When AgCaCoH₆ in F4̄3m, no. 216 is calculated with HSE06, the theoretical band gap Eg is 3.48 eV.